Computed values

C6H4O2N2 in No. 2 by r²SCAN+rVV10 → electrons per atom (filled shells, C 2p) 2.7, band centre from the valence band top (filled shells, C 2p) -5.08 eV, electrons per atom (filled shells, H 1s) 0.7, band centre from the valence band top (filled shells, H 1s) -5.93 eV, electrons per atom (filled shells, O 2p) 4.1, band centre from the valence band top (filled shells, O 2p) -5.02 eV
SnPO3F (stannous monofluorophosphate) in No. 14 by r²SCAN+rVV10 → mean Bader basin volume (Sn) 24.1 Å³, mean Bader basin volume (P) 2.7 Å³, mean Bader basin volume (O) 15.0 Å³, mean Bader basin volume (F) 15.0 Å³
CoIr2Pd in No. 166 by r²SCAN → resistivity times mean free path along worst axis 11.5 ×10⁻¹⁶ Ω m²
Sc3Zn4Sn2 in No. 12 by r²SCAN → mean Bader charge (Sc) 1.44 e, mean Bader charge (Zn) -0.51 e, mean Bader charge (Sn) -1.13 e